Computed values

Compound & Space group & Case & Functional & Remark & Result \\
\hline
ZrSiO4 & I41/amd & vacancy of O next to interstitial H, charge -1, C1 symmetry, local vibrational mode: the 2nd highest of 2 & PBEsol at r²SCAN's lattice & may lie within the host's longitudinal optical band & harmonic wavenumber 1080 cm-1 \\
Br atom elimination from PtBr₂ upon gas-phase electron capture to leave the PtBr⁻ anion & - & - & PBE0-D3(BJ)//ωB97X-D3(BJ) & not checked against measurements & thermochemical threshold energy at 0 K 1.03 eV \\
wurtzite Al0.67Sc0.33N with Ca on 2.08% of the cation sites and Ti on 2.08% of the cation sites & - & stress-free, one quasi-random Al30Sc16TiCaN48 cell & DFT-PBEsol & the same calculation in HSE06 missed its lab check & computed band gap (counting any defect levels) 2.94 eV \\
α-cristobalite SiO₂(101) with 4.9 Q3 silanols (single Si-OH) per nm² & - & reaction O-SiH2(NHtBu)* + NH3 → O-SiH2(NH2)* + tBuNH2 (co-reactant's ligand exchange; following O-H* + SiH2(NHtBu)2 → O-SiH2(NHtBu)* + tBuNH2; the grafted Si is bonded to one O of the surface), slab model with a 1.63 nm² lateral cell & r²SCAN+rVV10 & not checked against measurements; the by-product is still bonded & reaction energy (from the separated reactants to the adsorbed products, before desorption) -0.02 eV; desorption energy of the gaseous product 0.44 eV \\
one F atom replacing one O atom in amorphous In-Ga oxide (In:Ga atomic ratio 2:1) & - & site: O, original bonds: In 2.12/2.15/2.24/2.26 Å, Fermi level: CBM, reference states: ½F₂ and ½O₂ & HISS & a learned potential made the glass; not checked against measurements; one site in one model & formation energy (charge +1) -0.75 eV; formation energy (charge -1) 0.64 eV \\
one F atom replacing one O atom in amorphous In-Zn oxide (In:Zn atomic ratio 2:1) & - & on the site of a host O formerly bound to In (2.10 Å), In (2.18 Å), In (2.26 Å) and In (2.26 Å) & HSE06 (relaxed in HSE06) & a learned potential made the glass; not checked against measurements; one site in one model & reaction energy of filling the O vacancy (negative if favourable) (from ½F2, charge 0 when empty and +1 when filled, Fermi level at the conduction band minimum) -4.79 eV; reaction energy of filling the O vacancy (negative if favourable) (from ½F2, charge +2 when empty and +1 when filled, Fermi level at the conduction band minimum) -4.10 eV \\
bare Rh(111) & - & surface Rh atom (bonded to 9 Rh, and to Cl of the adsorbate; 0.1 Å above the adsorbate-free surface's top heavy atom; one of 4 alike) beside intact adsorbed Si2Cl6, coverage 1.01 per nm² & r²SCAN ΔSCF on r²SCAN+rVV10 geometries & its lab check passed, but had no case like this; at best metastable, as a reacted form is lower & core-level Rh 3d5/2 binding energy (from the Fermi level, calibrated to one measured line) 306.90 eV; core-level Rh 3d5/2 binding-energy shift (relative to the substrate's own line) -0.32 eV; initial-state part of the Rh 3d5/2 shift (relative to the substrate's own line) -0.39 eV; final-state (screening) part of the Rh 3d5/2 shift (relative to the substrate's own line) 0.07 eV \\
a free-standing (100) film of 6 cation layers cut from monoclinic (P21/c) Hf0.5Zr0.5O2 & - & Hf and Zr in alternate planes, at -3% biaxial strain, bare & one-shot HSE06 on r²SCAN+rVV10 orbitals and geometries & not checked against measurements; the k-mesh can miss a band edge & ionisation energy (mean of both faces) 8.30 eV; electron affinity (mean of both faces) 2.80 eV; computed band gap (counting any surface states) 5.51 eV \\
scandium-doped wurtzite AlN (29.2% of cation sites) & - & σ = 0, Al₃₄Sc₁₄N₄₈ SQS (one configuration), lowest path found for P reversal of 48 f.u., no constraint on the path & r²SCAN+rVV10 & not checked against measurements & switching barrier 69.9 meV per formula unit \\
Hf₀.₅Zr₀.₅O₂ in space group Pca2₁ (No. 29) & - & zero pressure, one Hf₁₆Zr₁₆O₆₄ SQS & DFT-HSE06 & - & computed band gap 5.74 eV \\
amorphous Ga2O3 & - & O atom (bonded to 3 Ga; 2.59 Å from the defect) at an O vacancy (charge 0; the missing O was bonded to 3 Ga; nearest metals Ga at 1.5 Å, Ga at 1.7 Å, Ga at 2.2 Å, Ga at 3.3 Å and Ga at 3.5 Å) & DFT-r2SCAN & not checked against measurements; a learned potential made the glass; with the core hole its sign may differ & initial-state O 1s binding-energy shift (relative to its element's mean in the defect-free film) 0.15 eV; initial-state O 1s binding-energy shift (relative to the same atom without the defect) 0.21 eV \\
Ta₂N & P3̄1m, #162 & V_Ta⁰ defect, Ta chemical potential set to that of the pure element & PBEsol on rescaled r²SCAN geometries & not checked against measurements & formation energy 2.73 eV \\
antipolar orthorhombic (Pbca) ZrO₂ co-doped with 12.5 cat.% Y and 12.5 cat.% Nb & - & zero pressure, one Zr₂₄Y₄Nb₄O₆₄ SQS & r²SCAN+rVV10 & - & volume per cation site 33.86 Å³ \\
I–Bi pair (neutral atoms, isolated) & - & lowest state found, E(AB) − E(A) − E(B) & scalar-relativistic PBE0 & not checked against measurements; lacks spin-orbit coupling, which matters here & interaction energy (2 Å apart) 5.818 eV; interaction energy (2.2 Å apart) 0.912 eV; interaction energy (2.4 Å apart) -1.334 eV; interaction energy (2.6 Å apart) -2.198 eV \\
gas-phase reaction Ru(C2H5)Cp(CO) + Si(OH)3(Si(OH)3) → Ru(Si(OH)3)2(C2H5)Cp(CO) & - & second reactant: a molecular model of an oxygen vacancy, which is an Si-Si bond; surface modeled: silica & transition-state theory with Eckart tunneling on ωB97M-V//ωB97X-D3(BJ) & not checked against measurements & log10 of the rate constant in cm³ molecule⁻¹ s⁻¹ (100 °C, high-pressure limit) -26.9; log10 of the rate constant in cm³ molecule⁻¹ s⁻¹ (200 °C, high-pressure limit) -24.9; log10 of the rate constant in cm³ molecule⁻¹ s⁻¹ (300 °C, high-pressure limit) -23.5; log10 of the rate constant in cm³ molecule⁻¹ s⁻¹ (400 °C, high-pressure limit) -22.6 \\
the gas-phase reaction Sn(OtBu)4 + NH3 → Sn(NH2)(OtBu)3 + tBuOH & - & - & r²SCAN-D4//PBE0-D3(BJ) & not checked against measurements; the saddle lies below the separated products; the barrier from the reactants' complex may be much higher & activation enthalpy at 298 K (one step, from separated reactants) 20.8 kJ/mol \\
(2×1)-reconstructed Si(100) surface with each dimer atom capped by one H & - & surface Si atom (bonded to H and 2 Si, and to F of the adsorbate; 0.1 Å above the adsorbate-free surface's top heavy atom) beside reacted hexafluorobutadiene (split into C4F5 (on Si) and F (on Si)), coverage = 0.85/nm2 & r²SCAN ΔSCF on r²SCAN+rVV10 geometries & its lab check passed, but had no case like this; other products may be lower & core-level Si 2p3/2 binding energy (from the vacuum level of the adsorbate-free surface, calibrated to one measured line) 105.31 eV; core-level Si 2p3/2 binding-energy shift (relative to the substrate's own line) 1.46 eV; initial-state part of the Si 2p3/2 shift (relative to the substrate's own line) 0.76 eV; final-state (screening) part of the Si 2p3/2 shift (relative to the substrate's own line) 0.70 eV \\
GaN/Si₃N₄ heterostructure formed on the polar surfaces of GaN & - & model's 73 Ga atoms bonded to four N in the GaN in a stack & PBEsol on HSE06 geometries & atoms' shifts narrowly missed their lab check; one small model of the interface & mean initial-state Ga 2p binding-energy shift (relative to the mean line inside the GaN) 0.04 eV; lowest initial-state Ga 2p binding-energy shift (relative to the mean line inside the GaN) -0.21 eV; highest initial-state Ga 2p binding-energy shift (relative to the mean line inside the GaN) 0.67 eV \\
clean Cu(111) & - & surface Cu atom (bonded to 9 Cu, and to 3 O and Ru of the adsorbate; 0.2 Å below the adsorbate-free surface's top heavy atom) beside intact adsorbed RuO4, coverage = 1.14/nm2 & r²SCAN on r²SCAN+rVV10 geometries & - & Bader charge of Cu (ground state) 0.31 e; Bader charge of Cu (with the core hole, counting its charge) 0.81 e \\
the aqueous equilibrium [WO2(OH)2(H2O)2] + C2H5NO2 ⇌ [WO2(C2H4NO2)(OH)(H2O)] + 2 H2O & - & ligand, in any protonation state: glycinate & ωB97M-V/C-PCM//B3LYP-D4 with no outer waters & not checked against measurements, and ωB97M-V/SMD's mean absolute error on binding constants is 8.1 log units & log10 of the equilibrium constant at 25 °C 7.2 \\
monolayer CdBr₂ on monolayer InSe in antiparallel AbbA CbA stacking & - & stacking listed bottom to top, anions in uppercase, layers strained to a common in-plane lattice constant & rev-vdW-DF2 with spin-orbit coupling & not checked against measurements & valence band maximum relative to the vacuum above (at 0.26 of the way from Γ to K) -6.042 eV; share of the valence band maximum on layer 1 from the bottom 94 %; share of the valence band maximum on layer 2 from the bottom 6 %; conduction band minimum relative to the vacuum above (at Γ) -4.654 eV; share of the conduction band minimum on layer 1 from the bottom 73 %; share of the conduction band minimum on layer 2 from the bottom 27 % \\
gas-phase dissociative electron attachment e⁻ + Fe(CO)3(CNMe) → Fe(CO)3 + CNMe⁻ (as loosely held pieces) & - & CNMe: methyl isocyanide & B2GP-PLYP-D3(BJ)//ωB97X-D3(BJ) & not checked against measurements; a ground state's spin is unsure; spin-contaminated & thermochemical threshold energy at 0 K 1.63 eV \\
non-crystalline TiO₂ with 4.1 surface OH groups per square nanometer & - & inhibitor layer of trimethoxy(propyl)silane (bound by Si(nPr)(OMe)3 + H* → SiC5H13O2* + CH4O), 1.46 nm² of surface per supercell & ωB97M-V//r²SCAN+rVV10 & r2SCAN+rVV10 missed its lab check on layers' densities and losses; one patch of a glass that a learned potential made; sensitive to the site & saturation coverage (until sites run out or further molecules gain over 0.8 eV less than the first) 2.0 molecules per nm² \\
Ga-Zn-O in the amorphous phase (Ga:Zn at. ratio 1:1) & - & O atom (of a hydroxyl; neighbours Ga at 1.85 Å (which has 4 O), Zn at 2.03 Å (4 O), Zn at 2.47 Å (3 O); H at 0.977 Å; 0.98 Å from the defect) at interstitial H (charge -1; as a hydroxyl; nearest metals Ga at 2.5 Å, Ga at 2.5 Å, Zn at 2.5 Å, Zn at 2.6 Å and Zn at 2.8 Å) & r²SCAN ΔSCF & a learned potential made the glass; metals trap two of the electrons, and in HSE06 such forms are almost never as stable as charge +1; without the cell's charged background, about 0.2 eV higher per unit of positive charge & core-level O 1s binding-energy shift (relative to its element's mean in the defect-free film) 0.88 eV \\